Simulation summary

HSE06 run on alpha-Al₂O₃, Se substituting for O (Se_O), charge +1, spin 1/2, about C2 symmetry, nucleus: O with 4 Al at 1.83 to 1.98 Å, 2.92 Å from the atom with the most spin, mean of 2 alike (remark: this charge is never the stable one) finished: a_iso(¹⁷O) = -3.48 MHz, ¹⁷O dipolar hyperfine coupling T (A∥ = a_iso + 2T) = -2.18 MHz, ¹⁷O quadrupole coupling constant = -2.53 MHz, asymmetry parameter η = 0.88, spin-up minus spin-down electron count in the atom's Voronoi cell = 0.012 electrons, atomic p spin population ρp (PAW sphere) = 0.009 electrons
PBEsol on HSE06 geometries run on monoclinic HfO₂, Zr substituting for Hf adjacent to the O self-interstitial (Zr_Hf–Oᵢ), charge -1, spin 1/2, about C1 symmetry, nucleus: O with 1 O at 2.03 Å and 3 Hf at 2.08 to 2.20 Å, 2.03 Å from the atom with the most spin (remark: this charge is never the stable one) finished: a_iso(¹⁷O) = -35.2 MHz, ¹⁷O dipolar hyperfine coupling T (A∥ = a_iso + 2T) = -61.3 MHz, ¹⁷O quadrupole coupling constant = -3.94 MHz, spin-up minus spin-down electron count in the atom's Voronoi cell = 0.379 electrons